Computed values

LAK on r2SCAN geometries run on amorphous ternary oxide containing gallium and zinc in a mole ratio of 1 to 5, Zn atom (bonded to 3 O and 1 H; to 3 O without the defect; 1.73 Å from the defect) at interstitial H (charge -1; as H on metal; nearest metals Zn at 1.6 Å, Zn at 1.7 Å, Zn at 3.2 Å, Zn at 3.2 Å and Zn at 3.2 Å) (remark: such values missed their lab check; a learned potential made the glass; usually not the lowest form at this charge) finished: C_Q(⁶⁷Zn) = -20.1 MHz
RPBE//r2SCAN+rVV10 run on W(110) + (2×1)-O(3-fold hollow) at θ = 1/2, reaction BuSH → SBu* + H* (by S-H scission, on the surface's metal atoms; BuSH = butanethiol), 1.13 nm² supercell (remark: r2SCAN+rVV10 missed its lab check on barriers) finished: reaction barrier from the adsorbed state = 0.41 eV, ΔE‡ relative to the separated reactants = 0.44 eV
r2SCAN with HSE06 band edges run on HfZrO4 in Cmmm, interstitial Ta (remark: a lower state may be missing; an unsure finite-size correction) finished: zero-phonon line for hole capture in charge state +3 = 3.17 eV, relaxation energy for hole capture in charge state +3 = 0.90 eV, average vibrational quantum for hole capture by a center of charge +3 = 66 meV, lower bound on the electron–phonon coupling strength (Huang–Rhys S) for hole capture at defect charge +3 = 13.5, classical NMP hole-capture barrier (initial charge state +3) = 1.44 eV, photoluminescence linewidth at 300 K for recombination of a valence-band hole with the defect in charge state +3 = 0.62 eV
HISS run on interstitial O in amorphous Ga2O3, at a site where it rests at charge 0 as a peroxide ion, with O bonded to Ga at 1.93 Å, Ga at 1.96 Å, and O bonded to Ga at 2.03 Å, Ga at 2.12 Å (remark: a learned potential made the glass; not checked against measurements, and a related check on crystals missed; one site in one model) finished: E_CBM - E(0/2-) = 2.16 eV, E(0/2-) - E_VBM = 2.33 eV
a mean-field microkinetic model on rev-vdW-DF2 (worse than guessing on published processes) run on thermal ALD of Mo3Si on Si-terminated Mo3Si(110) from MoO2Br2, then SiH2Cl2, doses: 10 Pa for 2 s then 100 Pa for 10 s, with 5 s purges (remark: this model missed its lab check; some by-products' volatility is assumed; saturation is unsure, as dense layers rebuild the surface; no growth of Mo3Si, with solid SiO2 favoured; that may be false, as this functional puts deposition too far uphill; not yet steady) finished: net Mo GPC at 100 °C = 0.010 atoms/nm², net Si GPC at 100 °C = 0.021 atoms/nm²
DD-r2SCAN run on 4H-silicon carbide, substitutional Mo on the Si site, energetically preferred configuration in each charge state (remark: not checked against measurements) finished: ΔV_rel (q = +1, E_F = E_V) = 6.0 Å3, relaxation volume in charge state +1 with the Fermi level at the conduction band minimum = 6.4 Å3, ∂E^f/∂ε_biax, (001) plane, tensile ε > 0, q = +1, E_F = VBM = -231 meV/%, lowest slope of formation energy vs. tensile strain among defect orientations, uniaxial stress along [100], charge +1, Fermi level at the valence band maximum = -99 meV/%, upper limit over orientations of the formation energy vs. tensile strain slope, uniaxial stress along [100], charge +1, Fermi energy at the valence band edge = -78 meV/%
optB86b-vdW on r2SCAN geometries run on cobalt disilicide in #225, neutral Si vacancy (remark: not checked against measurements) finished: E_f (bulk Si reference) = 2.21 eV
r²SCAN run on asymmetric 38.8° grain boundary (-8 -11 10)/(16 -5 -2) (Σ95) in bcc Mo finished: largest interstitial void radius (void center to nearest nucleus) = 2.19 angstrom
r2SCAN-D4//ωB97X-D3(BJ) run on dissociative electron capture by gaseous SOCl2 to give SOCl + Cl⁻ (remark: not checked against measurements) finished: 0 K thermochemical limit for the reaction = -1.32 eV
HSE run on an O vacancy with added NH near the interface of amorphous Al2O3 on bixbyite In2O3(001), 0.1 Å into the amorphous Al2O3 from interface 1 (remark: one site in one model) finished: spin-only total magnetic moment of the supercell, charge state +2 = 2 μB, highest Hirshfeld atomic spin density, on O, q = +2 = 0.81 μB
DD-r2SCAN run on monoclinic hafnium dioxide in #14, substitutional Mn on the Hf site, energetically preferred configuration in each charge state (remark: the supercell may bias an open shell's anisotropy; not checked against measurements) finished: lowest principal elastic dipole moment at charge -2 and E_F = E_v (positive sign: defect expands the lattice) = 2.5 eV, intermediate principal value of the elastic dipole tensor (positive = expansive) for charge state -2, Fermi level at the VBM = 3.5 eV, largest eigenvalue of the defect force-dipole tensor at charge -2, with the Fermi level at the valence band edge (positive when the defect expands the lattice) = 12.0 eV
ωB97X-D3(BJ) run on gaseous WCl5(NCO)⁺, doublet, cation of: pentachloro(isocyanato)tungsten finished: maximum Hirshfeld spin population on a single Cl atom = 0.50, Hirshfeld spin population on the isocyanato ligand = 0.00
r2SCAN+rVV10 run on bare Si(100) slab with buckled Si–Si dimers in p(2×2) periodicity, reaction SiH4 → SiH3* + H*, 1.18 nm² supercell (remark: not checked against measurements) finished: reaction energy from the separated reactants to the adsorbed products = -2.23 eV
ωB97M-V//ωB97X-D3(BJ) run on gas-phase ion-pair dissociation e⁻ + IrF(CO) → Ir(CO)⁺ + F⁻ + e⁻ (remark: not checked against measurements) finished: 0 K thermochemical limit for the reaction = 9.32 eV
harmonic transition-state theory on optB88-vdW//rev-vdW-DF2 run on dissociation of SiF4* into SiF3* and F* on the Si-terminated (112) surface of tetragonal MoSi2 precovered with 14.5 F atoms/nm², surface cell area 1.24 nm² (remark: the same calculation in rev-vdW-DF2 missed its lab check on clean surfaces' barriers; the surface itself rearranges; the layer rearranges into a lower form than its reference; the layer has a lower arrangement that the search missed; counts from the reactant's rearranged layer; the top may be too high, as its layer is in a higher form than the reactant's; may include a further rebuilding of the surface; only an estimate, as no saddle converged) finished: decadic logarithm of the forward rate coefficient in s⁻¹ at 200 °C = -24.7, decadic logarithm of the forward rate coefficient in s⁻¹ at 300 °C = -18.5, decadic logarithm of the forward rate coefficient in s⁻¹ at 400 °C = -14.2
CCSD(T)//ωB97X-D3(BJ) run on the gas-phase dissociative electron attachment e⁻ + ZrHCl3 → ZrCl3 + H⁻ (remark: not checked against measurements) finished: 0 K thermochemical limit for the reaction = 2.21 eV
ωB97M-V/SMD//B3LYP-D4 run on first transition state in the aqueous cleavage of the Si-N bond of Si(NH2)-NH at a corner of the cage Si4(NH)6, whose other corners bear H (a cluster model of silicon nitride) by HF2⁻, 3 further explicit waters, etchant at 1 mol/L, associative path; at this point: Si-F forms finished: bond order (Wiberg) of the Si–N linkage to the departing fragment = 0.70, q_IAO(central Si) = 1.71 e, leaving N atom charge (IAO) = -1.18 e, bond order (Wiberg) of the nascent Si–F bond = 0.18
HISS + transition-state theory with a kT/h prefactor run on V_N near the Si3N4/GaN interface on the polar faces of GaN, 3.9 Å into the GaN from interface 1, the Ga face, (0001), of GaN against Si3N4, total charge +2, reaction: H in the N vacancy → the vacancy + H on a nearby anion (remark: one path at one site in one model; a higher saddle may be missing; not checked against measurements) finished: log10(k_f/s⁻¹) with zero-point energy correction at 125 °C = -19.3, log10(k_f/s⁻¹) with zero-point energy correction at 400 °C = -5.9
HSE06 on r2SCAN geometries run on amorphous In-Zn oxide (In:Zn = 2:1), O atom (bonded to 4 In; 3.82 Å from the defect) at interstitial H (charge +1; as a hydroxyl; nearest metals In at 2.6 Å, Zn at 2.6 Å, In at 2.7 Å, In at 3.1 Å and In at 3.2 Å) (remark: such values missed their lab check; a learned potential made the glass; includes a lasting rearrangement of the glass; the sign means little, as η is near 1) finished: nuclear quadrupole coupling constant C_Q of ¹⁷O = -2.25 MHz
PBEsol on r2SCAN geometries run on an extra Cu atom in amorphous ZnSnO3, Fermi level at mid-gap (remark: not checked against measurements; a learned potential made the glass) finished: energetically favoured charge state = 2 e
LAK on r2SCAN geometries run on a-In2O3, O atom (bonded to 3 In; 2.04 Å from the defect) at interstitial H (charge +1; as a hydroxyl; nearest metals In at 2.5 Å, In at 2.6 Å, In at 2.9 Å, In at 3.1 Å and In at 3.3 Å) (remark: such values missed their lab check; a learned potential made the glass; the structure isn't a minimum in HSE06; the sign means little, as η is near 1) finished: nuclear quadrupole coupling constant C_Q of ¹⁷O = 4.49 MHz
transition-state theory on r2SCAN+rVV10 run on α-cristobalite SiO2(101) with 4.9 single silanols per nm², reaction O-SiH2(NHtBu)* + H2O + H2O → O-SiH2(OH)* + tBuNH2 + H2O (co-reactant's ligand exchange; following O-H* + SiH2(NHtBu)2 → O-SiH2(NHtBu)* + tBuNH2; the grafted Si is bonded to one O of the surface), 1.63 nm² cell (remark: this method missed its lab check on barriers; a higher saddle may lie on the way; a lower path may exist; the products lie above the transition state) finished: lg(k/s⁻¹), adsorbed state → TS, at 100 °C = 0.1, lg(k/s⁻¹), adsorbed state → TS, at 200 °C = 2.4, lg(k/s⁻¹), adsorbed state → TS, at 300 °C = 4.0, lg(k/s⁻¹), adsorbed state → TS, at 400 °C = 5.0
HSE06 at r2SCAN's lattice run on monoclinic zirconium oxide, interstitial C atom, defect charge +4, C1 point symmetry (remark: the structure may be metastable in r2SCAN) finished: mean separation of the defect's carbon atom from 3 neighbouring oxygen atoms = 1.277 angstrom
LDA run on polar orthorhombic HfO2 (S.G. 29, Pca21), 4.69% O site vacancies, uncompensated, variable-cell relaxation to zero stress, Hf32O61 supercell (remark: not checked against measurements) finished: unit-cell parameter a = 5.184 angstrom, lattice parameter b = 4.971 angstrom, unit-cell parameter c = 4.964 angstrom